DFT results

We ran r2SCAN + T-matrix and Boltzmann transport on a Cd substitutional on Si in beta-Si3N4 (charge state -2, free-carrier scattering neglected, directionally averaged) (remark: this method missed its lab check on dopants that give free carriers; the defect's scattering is probably a little low; rough, as it's largely extrapolated to long waves; this method makes the pure crystal's conductivity far too high) and found that its κ_L at 300 K with 1 × 10²¹ defects/cm³ is 17.0 W m-1 K-1. We ran r2SCAN + T-matrix and Boltzmann transport on Co on Si's site in 3C-SiC (F-43m) (neutral, 1 unpaired electron) (remark: this method missed its lab check; leaves out scattering by the defect's spin or reorientation; rough, as its spin state depends on the k-points; rough, as a distortion around the defect is nearly unstable) and found that its κ_L at 300 K with 1 × 10¹⁷ defects/cm³ is 472 W m-1 K-1, its lattice thermal conductivity (LTC) with 1 × 10^18 defects/cm^3 at T = 300 K is 403 W m-1 K-1, its lattice thermal conductivity at 300 K for a defect concentration of 1 × 10¹⁹ cm⁻³ is 254 W m-1 K-1 and its lattice thermal conductivity at 300 K for a defect concentration of 1 × 10²⁰ cm⁻³ is 87.6 W m-1 K-1.